Computed values

r2SCAN+rVV10 predicts that a Co_Ni center (site 1 of 2) in IrMgNi2O6 [R3, rhombohedral] (1 in 8) has a total magnetic moment per cell of 11 μ_B and a largest local spin magnetic moment μ_spin of 1.385 μ_B.